{"compound": "AsGa", "space_group": "F-43m, no. 216", "system": "full screw dislocation, Burgers vector 1/2⟨110⟩, line along ⟨110⟩, core structure: glide set, reconstructed with a double period, dipole array with cores 20 Å apart", "method": "HSE06 on r²SCAN geometries", "remark": "this method missed its lab check", "topmost filled level measured from the top of the bulk valence band, at a bulk gap of 1.36 eV [eV]": 0.16, "lowest unoccupied state above the bulk valence band maximum, for a bulk band gap of 1.36 eV [eV]": 1.16}